O vacancy with added H near the interface of Al-doped HfO₂/SiO₂ on Si(001), 0.5 Å into the amorphous SiO2 from interface 2, the first interface of SiO2 with HfO2
functional: HISS
remark: one site in one model; one charge is only metastable; includes a wider rearrangement of the stack; the same calculation in HSE06 missed its lab check
E(+1/0) − E_V, with E_V of Si: 2.21 eV